r2SCAN gives Nb₂Ru₅Ta (#55) a lattice parameter a of 5.413 Å, a b lattice parameter of 10.49 Å, a lattice parameter c of 4.297 Å, a calculated density of 11.88 g/cm^3, a mean nearest-neighbour (NN) spacing of 2.601 Å and a minimum atomic pair distance r_min of 2.570 Å.
HSE06 gives AgBr₄H₂Rb (#23) a lattice parameter a of 6.301 Å, a b lattice parameter of 8.325 Å, a lattice parameter c of 9.011 Å, a calculated density of 3.618 g/cm^3, a mean nearest-neighbour (NN) spacing of 2.067 Å and a minimum atomic pair distance r_min of 1.704 Å.
r2SCAN predicts that Au₃BiSr₄ (#139) has a lattice parameter a of 5.540 Å and a lattice parameter c of 15.46 Å.
HSE06 gives CdSe₁₈Zn₁₇ (#8) a lattice parameter a of 7.009 Å, a b lattice parameter of 12.14 Å and a lattice parameter c of 19.99 Å.
r2SCAN predicts that Cs4Ag2PBi (Amm2) has a lattice parameter a of 6.809 Å, a b lattice parameter of 11.47 Å and a lattice parameter c of 8.180 Å.
PBEsol gives Au₂Si₂Sm (#139) a lattice parameter a of 4.289 Å, a lattice parameter c of 10.11 Å, a calculated density of 10.73 g/cm^3, a mean nearest-neighbour (NN) spacing of 2.594 Å and a minimum atomic pair distance r_min of 2.319 Å. As measured, Au2Si2Sm (I4/mmm) has a = 4.26, c = 10.17 Å (ThCr2Si2 type, X-ray powder diffraction).
r2SCAN predicts that AsTi₂ (#139) has a lattice parameter a of 3.673 Å, a lattice parameter c of 14.18 Å, a calculated density of 5.926 g/cm^3, a mean nearest-neighbour (NN) spacing of 2.605 Å and a minimum atomic pair distance r_min of 2.597 Å.
r2SCAN gives a titanium substitutional on vanadium in MgO₂V (#141) (1 in 8) a lattice parameter a of 6.023 Å, a lattice parameter c of 8.481 Å, an average bond length at the dopant site (6 nearest neighbors) of 2.182 Å and a relative variation of the volume per atom of 0.161 %.